Calculated properties

BeBr2 (beryllium bromide) (Ibam), [001] axis strained uniaxially by +1.5% by PET-MAD-S 1.6+D3(BJ) (machine-learned potential) → strain energy Es 0.884 meV atom⁻¹, uniaxial stress (tension positive) 0.746 GPa